Computed values

Within r2SCAN+D4, hexagonal close-packed technetium is found to have a unit cell dimension a of 2.731 Å and a cell parameter along the c axis of 4.372 Å. Experimentally, it has a = 2.74, c = 4.399 Å (hcp, 293 K).
Ba2 Cu3 Na1 S5 in C2/m, #12 was studied in rev-vdW-DF2, where its ΔE_f equals -1.10 eV per atom.